Computed values

We ran r²SCAN, harmonic on Ge5P6 in C2/m and found that its r2SCAN frequency of the lowest optical mode at Γ (negative values denote imaginary frequencies) is 35 cm^-1, its highest Γ-point phonon frequency without LO-TO splitting (r2SCAN) is 432 cm^-1, its lowest phonon frequency at cell-doubling wave vectors from r2SCAN (negative values denote imaginary modes) is -3 cm^-1 and its phonon cutoff frequency from r2SCAN is 432 cm^-1. We ran r²SCAN, harmonic on MgN2 in R-3m and found that its r2SCAN frequency of the lowest optical mode at Γ (negative values denote imaginary frequencies) is 330 cm^-1, its highest Γ-point phonon frequency without LO-TO splitting (r2SCAN) is 1644 cm^-1, its lowest phonon frequency at cell-doubling wave vectors from r2SCAN (negative values denote imaginary modes) is 122 cm^-1, its largest imaginary phonon frequency (r2SCAN, given as negative, 0 if none) is 0 cm^-1, its phonon cutoff frequency from r2SCAN is 1644 cm^-1 and its r²SCAN mean phonon frequency is 450 cm^-1. When Lu4HfGe2O12 in C2/m is calculated with r²SCAN, harmonic, the r2SCAN frequency of the lowest optical mode at Γ (negative values denote imaginary frequencies) is 103 cm^-1, the highest Γ-point phonon frequency without LO-TO splitting (r2SCAN) is 738 cm^-1, the lowest phonon frequency at cell-doubling wave vectors from r2SCAN (negative values denote imaginary modes) is 72 cm^-1, the largest imaginary phonon frequency (r2SCAN, given as negative, 0 if none) is 0 cm^-1, the phonon cutoff frequency from r2SCAN is 749 cm^-1 and the r²SCAN mean phonon frequency is 364 cm^-1. When TiCo4Be3 in P4/mmm (element: Co) is calculated with r²SCAN, harmonic, the r2SCAN frequency of the lowest optical mode at Γ (negative values denote imaginary frequencies) is 189 cm^-1, the highest Γ-point phonon frequency without LO-TO splitting (r2SCAN) is 560 cm^-1, the lowest phonon frequency at cell-doubling wave vectors from r2SCAN (negative values denote imaginary modes) is 127 cm^-1, the largest imaginary phonon frequency (r2SCAN, given as negative, 0 if none) is 0 cm^-1, the phonon cutoff frequency from r2SCAN is 560 cm^-1 and the r²SCAN mean phonon frequency is 328 cm^-1. We ran r²SCAN, harmonic on B6O in R-3m and found that its r2SCAN frequency of the lowest optical mode at Γ (negative values denote imaginary frequencies) is 383 cm^-1, its highest Γ-point phonon frequency without LO-TO splitting (r2SCAN) is 1152 cm^-1, its lowest phonon frequency at cell-doubling wave vectors from r2SCAN (negative values denote imaginary modes) is 271 cm^-1, its largest imaginary phonon frequency (r2SCAN, given as negative, 0 if none) is 0 cm^-1, its phonon cutoff frequency from r2SCAN is 1166 cm^-1 and its r²SCAN mean phonon frequency is 750 cm^-1. When Cu4Cd2Zn in R-3 (element: Zn) is calculated with r²SCAN, harmonic, the r2SCAN frequency of the lowest optical mode at Γ (negative values denote imaginary frequencies) is 38 cm^-1, the highest Γ-point phonon frequency without LO-TO splitting (r2SCAN) is 303 cm^-1, the lowest phonon frequency at cell-doubling wave vectors from r2SCAN (negative values denote imaginary modes) is 35 cm^-1, the largest imaginary phonon frequency (r2SCAN, given as negative, 0 if none) is 0 cm^-1, the phonon cutoff frequency from r2SCAN is 303 cm^-1 and the r²SCAN mean phonon frequency is 133 cm^-1.